Calculated properties

## Rh at the Σ19 (116) symmetric tilt grain boundary about [1-10] in bcc Mo, solute on the Mo site 1.6 Å away from the interface plane, boundary area of 0.61 nm² per solute atom
r2SCAN results
remark: this method missed its lab check
segregation energy from a substitutional site in bulk Mo (negative if bound): -0.83 eV

## Hf at the coincidence interface of Mo(110) with TiN(001), substituting on the most compressed Mo site, one solute atom per 0.84 nm², matched at 12:10 surface cells, rotated by 26.2°, TiN strained by -1.9% and -4.1%
r2SCAN results
remark: not checked against measurements; an idealized interface, with no sites tried inside the TiN
segregation energy from a substitutional site in bulk Mo (negative if bound): 0.39 eV